1. Ag3 Sb3 Sc2 (Amm2): r2SCAN+rVV10 volume per atom 23 A^3/atom
2. Al1 Ni1 Pt1 (Pnma): r²SCAN net magnetic moment μ 0.0 μB per atom
3. F6 In1 Rh1 (R-3): the RPA on formation and cohesion (on r2SCAN's orbitals) (remark: from fcc In) formation energy in the random phase approximation -2.14 eV/atom
4. Mg1 O6 Y2 Zr1 (R3): r²SCAN net magnetic moment μ 0.0 μB per atom
5. O4 Ti3 (P4_2/mnm): r2SCAN+U B_0 159 GPa
6. I2 Te2 Th1 (C2/m), light: 520, lifetime: 1, gap: HSE06, bands: semilocal: a photovoltaic cell's simulation (drift-diffusion, with HSE06's gap and AMSET on r2SCAN's bands) power conversion efficiency under 520 nm laser illumination 23.1 %, open-circuit voltage (V_OC) at a laser wavelength of 520 nm 0.81 V, short-circuit responsivity under a 520 nm laser 365 mA/W, fill factor under 520 nm laser illumination 78 %
7. Ag1 In1 Se4 Zn2 (Pc): r2SCAN+rVV10 volume per atom 25 A^3/atom
8. Ba2MnF7 (C2/c): r2SCAN+U E_f -3.7 eV/atom
9. S5 Sc2 Zn2 (Cm): r2SCAN+rVV10 net magnetic moment μ 0.0 μB per atom
10. Ba1 Bi12 Cs5 Mg6 Mn6 (Pmm2): r²SCAN volume per atom 34 A^3/atom
11. Ni2AlO4 (Fd-3m): r²SCAN (remark: the magnetic order is undecided) largest atom-resolved magnetic moment 1.34 μ_B, net magnetization 0.53 T, absolute DOS spin polarization at E_F 100 %, magnetic energy difference ΔE = E_other − E_FM (lowest-energy other order) 3 meV per magnetic atom
12. B2 Os5 Sc1 Ta2 (P4/mbm): r²SCAN shear modulus of elasticity 155 GPa, E 396 GPa
13. N1 O4 Ru1 W1 (C2): r2SCAN+rVV10 computed E_g (direct) 0.59 eV
14. Co1 Te1 (P4/nmm): r2SCAN+rVV10 volume per atom 22 A^3/atom
15. W3MnCo4B4 (Pm): r²SCAN E_f -0.3 eV/atom
16. Ca1 Ge2 Mg1 (Cmmm): r²SCAN computed band gap 0.0 eV